At the PBEsol (partly with r2SCAN force constants) + T-matrix and Boltzmann transport level, Gd(In) in ZnInGaO4 (space group R3m) (ordered model, neutral, 1e20 defects/cm³, averaged over directions) (remark: the same calculation in r2SCAN missed its lab check; the real, disordered material conducts heat much less well) shows a lattice thermal conductivity at 300 K (with only the defect's mass change) of 22.0 W/(m K) and a lattice thermal conductivity at 300 K (with only the defect's force-constant change) of 21.9 W/(m K).

At the HSE06 (partly with r2SCAN force constants) + T-matrix and Boltzmann transport level, C(O) in alpha-Al2O3 (neutral, 2 unpaired electrons, 1e20 defects/cm³) (remark: the same calculation in r2SCAN missed its lab check; leaves out scattering by the defect's spin or reorientation) shows a lattice thermal conductivity at 300 K (perpendicular to c) of 34.6 W/(m K) and a lattice thermal conductivity at 300 K (along c) of 36.0 W/(m K).

At the r2SCAN + T-matrix and Boltzmann transport level, B(Ga) in corundum-type Ga2O3 (charge +4, B relaxed off the site, no free-carrier scattering, averaged over directions) (remark: this method missed its lab check on dopants that give free carriers; the defect's scattering is probably a little low; rough, as an atom is too loosely held to be harmonic) shows a lattice thermal conductivity at 300 K (1e17 defects/cm³) of 16.3 W/(m K), a lattice thermal conductivity at 300 K (1e18 defects/cm³) of 16.1 W/(m K), a lattice thermal conductivity at 300 K (1e19 defects/cm³) of 14.6 W/(m K), a lattice thermal conductivity at 300 K (1e20 defects/cm³) of 9.44 W/(m K) and a lattice thermal conductivity at 300 K (1e21 defects/cm³) of 3.85 W/(m K).

At the PBEsol (partly with r2SCAN force constants) + T-matrix and Boltzmann transport level, Se on N's site in beta-Si3N4 (space group P63/m) (2c (on the threefold axis) N site, charge -1, no free-carrier scattering, averaged over directions) (remark: the same calculation in r2SCAN missed its lab check on dopants that give free carriers; the defect's scattering is probably a little low; may not be converged in the phonon mesh; this method makes the pure crystal's conductivity far too high) shows a lattice thermal conductivity at 300 K (1e17 defects/cm³) of 162 W/(m K), a lattice thermal conductivity at 300 K (1e18 defects/cm³) of 157 W/(m K), a lattice thermal conductivity at 300 K (1e19 defects/cm³) of 126 W/(m K) and a lattice thermal conductivity at 300 K (1e20 defects/cm³) of 61.3 W/(m K).

At the PBEsol (partly with r2SCAN force constants) + T-matrix and Boltzmann transport level, B(As) in zinc-blende AlAs (space group F-43m) (neutral, 2 unpaired electrons, 1e20 defects/cm³) (remark: the same calculation in r2SCAN missed its lab check; leaves out scattering by the defect's spin or reorientation; rough, as its electronic state depends on the k-points; sensitive to a small gap between the defect's levels) shows a lattice thermal conductivity at 300 K (free paths limited by boundaries to 20 nm) of 5.43 W/(m K), a lattice thermal conductivity at 300 K (free paths limited by boundaries to 100 nm) of 9.89 W/(m K) and a lattice thermal conductivity at 300 K (free paths limited by boundaries to 1000 nm) of 16.6 W/(m K).

At the r2SCAN + T-matrix and Boltzmann transport level, Cu(Sn) in rutile SnO2 (space group P4_2/mnm) (charge -1, 2 unpaired electrons, no free-carrier scattering, averaged over directions) (remark: this method missed its lab check on dopants that give free carriers; the defect's scattering is probably a little low; leaves out scattering by the defect's spin or reorientation) shows a lattice thermal conductivity at 300 K (1e17 defects/cm³) of 47.1 W/(m K), a lattice thermal conductivity at 300 K (1e18 defects/cm³) of 47.0 W/(m K), a lattice thermal conductivity at 300 K (1e19 defects/cm³) of 46.2 W/(m K), a lattice thermal conductivity at 300 K (1e20 defects/cm³) of 40.3 W/(m K) and a lattice thermal conductivity at 300 K (1e21 defects/cm³) of 23.3 W/(m K).

At the r2SCAN + T-matrix and Boltzmann transport level, Sn(C) in 3C-SiC (space group F-43m) (charge +3, 3 unpaired electrons, no free-carrier scattering, 1e20 defects/cm³) (remark: this method missed its lab check on dopants that give free carriers; the defect's scattering is probably a little low; leaves out scattering by the defect's spin or reorientation; may not be converged in the phonon mesh) shows a lattice thermal conductivity at 300 K (free paths limited by boundaries to 20 nm) of 27.7 W/(m K), a lattice thermal conductivity at 300 K (free paths limited by boundaries to 100 nm) of 58.3 W/(m K) and a lattice thermal conductivity at 300 K (free paths limited by boundaries to 1000 nm) of 92.4 W/(m K).

According to r2SCAN + T-matrix and Boltzmann transport, Gd(C) in cubic diamond (C) (neutral, 1 unpaired electron) (remark: this method missed its lab check; leaves out scattering by the defect's spin or reorientation; the force constants are rough; its structure depends on the supercell's size) has a lattice thermal conductivity at 300 K (1e17 defects/cm³) of 2260 W/(m K), a lattice thermal conductivity at 300 K (1e18 defects/cm³) of 2020 W/(m K), a lattice thermal conductivity at 300 K (1e19 defects/cm³) of 1200 W/(m K), a lattice thermal conductivity at 300 K (1e20 defects/cm³) of 291 W/(m K) and a lattice thermal conductivity at 300 K (1e21 defects/cm³) of 45.2 W/(m K).